| crystal | system | functional | remark | result |
|---|---|---|---|---|
| bare Cu(100) | ordered monolayer of the sulfonic acid C12H26O3S (R-SO3H → RSO3* + ½ H2, R = dodecyl) | optB88-vdW on rev-vdW-DF2 geometries | not checked against measurements; a small difference, which magnifies errors | differential reaction energy per molecule from 3.94 to 4.51 molecules/nm² (negative = favorable) -3.4 eV; differential reaction energy per molecule from 4.51 to 5.26 molecules/nm² (negative = favorable) -1.1 eV |
| bare (110)-oriented tungsten surface | ordered monolayer of the thiol C11H22S (R-SH → RS* + ½ H2, R = undec-10-enyl) | rev-vdW-DF2 | not checked against measurements; a small difference, which magnifies errors | differential reaction energy per molecule from 3.54 to 4.04 molecules/nm² (negative = favorable) -2.5 eV; differential reaction energy per molecule from 4.04 to 4.72 molecules/nm² (negative = favorable) -3.4 eV |
| α-cristobalite SiO2(101) with 4.9 single silanols per nm² | ordered monolayer of the silanetriol C4H12O3Si (O-H* + R-Si(OH)3 → O-Si(OH)2R* + H2O, R = butyl) | optB88-vdW on rev-vdW-DF2 geometries | not checked against measurements; the silanes aren't cross-linked; a small difference, which magnifies errors | differential reaction energy per molecule from 2.45 to 4.90 molecules/nm² (negative = favorable) -1.1 eV |
| amorphous Al$_{2}$O$_{3}$ with 7.2 OH/nm² | inhibitor layer of benzotriazole (bound by benzotriazole + OH* → C6H4N3* + H2O), 1.11 nm² cell | optB88-vdW//r2SCAN+rVV10 | r2SCAN+rVV10 missed its lab check on layers' densities and losses; one patch of a glass that a learned potential made; the slab has a lower form | ΔE$_{rxn}$ per added molecule, 0 → 0.9 nm⁻² -0.71 eV; ΔE$_{rxn}$ per added molecule, 0.9 → 1.8 nm⁻² -0.54 eV; ΔE$_{rxn}$ per added molecule, 1.8 → 2.7 nm⁻² -0.77 eV; ΔE$_{rxn}$ per added molecule, 2.7 → 3.6 nm⁻² -0.38 eV; ΔE$_{rxn}$ per added molecule, 3.6 → 4.5 nm⁻² 0.65 eV |
| bare Co(0001) | ordered monolayer of the carboxylic acid C3H6O2 (R-COOH → RCOO* + ½ H2, R = ethyl) | rev-vdW-DF2 | not checked against measurements; a small difference, which magnifies errors | differential reaction energy per molecule from 3.81 to 4.76 molecules/nm² (negative = favorable) -1.4 eV; differential reaction energy per molecule from 4.76 to 5.44 molecules/nm² (negative = favorable) -0.5 eV |
| bare (001)-oriented monoclinic HfO$_{2}$ surface | ordered monolayer of the thiol C11H24OS (R-SH → RS* + H*, R = 11-hydroxyundecyl, H* on a surface anion) | r2SCAN+rVV10 on rev-vdW-DF2 geometries | not checked against measurements; a small difference, which magnifies errors; at one density or more, includes a rearrangement of the surface | differential reaction energy per molecule from 2.53 to 3.79 molecules/nm² (negative = favorable) -2.9 eV |
| Mo (110), bare | inhibitor layer of pinacolborane (bound by HBpin → BC6H12O2* + ½ H2), 1.54 nm² cell | r2SCAN+rVV10 | this method missed its lab check on layers' densities and losses; this form may be reached only by further steps | ΔE$_{rxn}$ per added molecule, 0 → 0.7 nm⁻² -2.15 eV; ΔE$_{rxn}$ per added molecule, 0.7 → 1.3 nm⁻² -2.19 eV; ΔE$_{rxn}$ per added molecule, 1.3 → 2 nm⁻² -1.97 eV; ΔE$_{rxn}$ per added molecule, 2 → 2.6 nm⁻² -2.15 eV; ΔE$_{rxn}$ per added molecule, 2.6 → 3.3 nm⁻² 3.88 eV |
| Ru (0001), bare | inhibitor layer of pinacolborane (bound by HBpin → BC6H12O2* + ½ H2), 1.57 nm² cell | r2SCAN+rVV10 | this method missed its lab check on layers' densities and losses | ΔE$_{rxn}$ per added molecule, 0 → 0.6 nm⁻² -1.86 eV; ΔE$_{rxn}$ per added molecule, 0.6 → 1.3 nm⁻² -1.73 eV; ΔE$_{rxn}$ per added molecule, 1.3 → 1.9 nm⁻² -1.66 eV; ΔE$_{rxn}$ per added molecule, 1.9 → 2.5 nm⁻² -0.77 eV; ΔE$_{rxn}$ per added molecule, 2.5 → 3.2 nm⁻² 2.11 eV |